Simulation summary

We ran DFT-HSE06 on Si-site In (In_Si) in CsCl-type ruthenium monosilicide (1 in every 16 substituted) and found that its substitution energy E_sub is 2.08 eV. We ran DFT-r2SCAN on Al7GaP4As4 [Cm, #8] and found that its unit cell dimension a is 17.17 Å, its b-axis length is 3.944 Å, its c is 13.08 Å and its angle β between the conventional lattice vectors a and c is 128.5 °. When Sr2Ba4O5N [C2, #5] (closely spaced dopants) is calculated with DFT-PBEsol, the unit cell dimension a is 10.68 Å, the b-axis length is 7.615 Å, the c is 12.74 Å and the closest separation of the N atom pair is 3.483 Å. When P-site Sb (Sb_P) (next to 3 Ru and 6 Zr) in zirconium ruthenium phosphide [P31m, #157] (1 in every 9 substituted) is calculated with AM05 (remark: doubtful: the average over energy may be far from the value at the Fermi level itself, and can even change the other way), the near-Fermi-level density of states (DOS, window half-width ≈ 0.4 eV) is 0.517 states/eV per atom. We ran DFT-r2SCAN on Ti-site Zr (Zr_Ti) in Ir5TiMg2B2 [P4/mbm, #127] (1 in every 4 substituted) and found that its unit cell dimension a is 9.507 Å, its c is 2.960 Å, its doped-site bond distance d_avg, averaged over the 8 nearest neighbours is 2.682 Å and its relative change in mean atomic volume is 1.504 %. When the (100) surface of ThCuAsO [P4/nmm] (7.9 Å film) is calculated with DFT (LDA), the calculated band-gap energy is 0.00 eV. We ran DFT-r2SCAN on Pt substituting for Ag (next to 5 Ag, 4 Sc and 1 Ti) in ScTiAg4 [P4/mmm] (1 in 16) and found that its substitution energy E_sub is -1.84 eV. When AlGaBi2O8 [Immm] is calculated with DFT-HSE06, the V/N is 11.4 Å3/atom. We ran PBEsol+DMFT on Cu-site Fe (Fe_Cu) (site 3 of 3) in Cu3Ag5Co4 [P3m1, #156] (with 16.7% iron) and found that its largest long-lived d-shell local moment in the paramagnetic state is 2.376 μB and its max. instantaneous d moment is 2.677 μB. When the (100) surface of Au5Ag2Cu [I4/mmm] (6.0 Å film) is calculated with EAM (force field), the E_surf is 1.10 J m-2. We ran DFT-r2SCAN on Nb2Ti2C3N [R-3m, #166] and found that its unit cell dimension a is 3.102 Å, its c is 30.40 Å, its crystallographic density D_x is 6.519 g/cm3, its nearest-neighbor distance averaged over all atoms is 2.182 Å and its closest atom–atom distance is 2.153 Å. We ran rVV10 on Sb substituting for Ge in orthorhombic CuGeO3 [Pmma] (25% Sb) (remark: not the ground state; doubtful: the moment doesn't fit the electron count, so bands are partly filled on this k-mesh) and found that its net spin magnetisation per cell is 3.124 μB and its largest on-site spin moment is 0.543 μB. When neutral interstitial Zr (Zr_i) in ZrHf2S4Se2 [P-3m1, #164] (cell size N_atoms = 36) is calculated with rev-vdW-DF2 (remark: doubtful), the net spin magnetisation per cell is 0.365 μB and the largest on-site spin moment is 0.029 μB. When the (010) surface plane of BiAuO2 [P21/m, #11] (10.9 Å thick film) is calculated with DFT-PBEsol, the ionization potential is 5.00 eV. We ran r2SCAN+SOC on B2 CuPd [Pm-3m, #221] and found that its near-Fermi-level density of states (DOS, window half-width ≈ 0.4 eV) is 0.967 states/eV per atom. When PtCo4Ru2GeSi4 [I4mm, #107] is calculated with DFT-r2SCAN, the near-Fermi-level density of states (DOS, window half-width ≈ 0.4 eV) is 0.415 states/eV per atom, the electron spin polarization in an energy window around E_F is 3.30 % and the largest on-site spin moment is 0.943 μB. When Nb2TiZr3Sb2 [I4mm, #107] is calculated with DFT-PBEsol, the v_L (polycrystal) is 5.227 km s⁻¹, the transverse wave speed c_T in a polycrystalline solid is 2.830 km s⁻¹ and the Debye temperature derived from elastic moduli is 347.9 K. When a thin (10-10)-oriented layer of SnIn2Rh2 (around 8 Å in thickness, indices relative to the ordered structure's axes, outermost In exchanged for Ga) is calculated with DFT-HSE06, the near-Fermi-level density of states (DOS, window half-width ≈ 0.2 eV) is 0.354 states/eV per atom. We ran DFT-HSE06 on the (100) surface plane of NiRuHfSi2 [I-4m2, #119] (7.6 Å thick film) and found that its calculated band-gap energy is 0.00 eV. We ran DFT-PBEsol on N-site S (S_N) in InHf2N [R-3m, #166] (1 in every 7 substituted) and found that its substitution energy E_sub is 1.83 eV. We ran DFT-r2SCAN on a neutral vacant Si site (Va_Si) (next to 4 Si) in Si4Ge3Sn [Amm2, #38] (32-atom supercell, referenced to the pure elements) and found that its formation enthalpy is 1.63 eV. When the (001) surface plane of CuAgF3 [Pnma, #62] (11.0 Å thick film) is calculated with AM05 (remark: doubtful), the net magnetization is 0.04 μB/atom. We ran vdW-DF3-opt2 on P substituting for Se (site 1 of 2) in Zn5SSe2Te2 [Cm] (1 in 6) and found that its calculated largest eigenvalue gap in the neighborhood of the Fermi level is 0.889 eV and its calculated E_gap (HOMO-LUMO) is 0.000 eV. We ran DFT-r2SCAN on the (110) surface plane of ZnCdSSe [Pmn21, #31] (14.0 Å thick film) and found that its E_surf is 0.39 J m-2.